Calculations on ZnGa2Se4 (P-42m) with HSE06 yield a calculated widest gap near the Fermi level of 2.149 eV and a calculated gap between filled and empty levels of 2.149 eV. Experimentally, ZnGa2Se4 (phase not stated) has a band gap of 2.2 eV (298 K, approximate).
With r2SCAN+SOC, we obtain for a neutral Pt-on-Sc antisite (4-fold site) in Sc6PtSe2 (P-62m) (27-atom cell) a density of states within about 0.4 eV of the Fermi level of 0.818 states/eV per atom.
With r2SCAN, we obtain for the Nb6WPt (1 0 0) surface (I4/mmm) (9.2 Å film) a density of states within about 0.2 eV of the Fermi level of 0.929 states/eV per atom.
With HSE06+D3(BJ), we obtain for neutral V(Sn) (next to 6 S) in HfSn3S6Se2 (Pm) (24-atom cell, from the pure elements) (remark: doubtful: it includes the strain energy of another functional's geometry) a formation energy of 4.02 eV.
With r2SCAN+D3(BJ)-ATM+SOC, we obtain for the ZrTa2NbN4 (1 1 0) surface (P4mm) (11.0 Å film) a calculated band gap of 0.00 eV.
Calculations on a neutral Mg vacancy (site 3 of 3) in SrMg6In6 (C2/m) (26-atom cell, from the pure elements) with PBEsol (remark: doubtful) yield a formation energy of 0.67 eV.
Calculations on neutral V(Fe) in Nb2Fe (I4/mmm) (27-atom cell, Nb-rich) with HSE06 (remark: doubtful: it includes the strain energy of another functional's geometry) yield a formation energy of 2.03 eV.
With r2SCAN, we obtain for neutral V(Au) in Ba3SrAu4 (Im-3m) (32-atom cell) a mean outward shift of the defect site's first shell of neighbours of 0.049 Å and a largest shift of a host atom of 0.087 Å.
With PBEsol, we obtain for Pb4SnSSe4 (R3m) (remark: doubtful: the gap is so narrow that the bands may be crossed or inverted) a calculated band gap of 0.07 eV.
Calculations on SiSn (I-4m2) with MGGAC yield a density of states within about 0.4 eV of the Fermi level of 0.037 states/eV per atom.
With r2SCAN+SOC, we obtain for the Au6Zn8Ga (0001) surface (R-3) (10.7 Å film) a work function of 4.36 eV.
Calculations on the orthorhombic YFeO3 (1 0 0) surface (Pnma) (8.3 Å film) with HSE06 (remark: doubtful: the run may have ended in a false, metastable or unconverged electronic or spin state) yield a calculated band gap of 1.23 eV. In experiments on YFeO3 (Pnma), the band gap is 2.6 eV (n-type).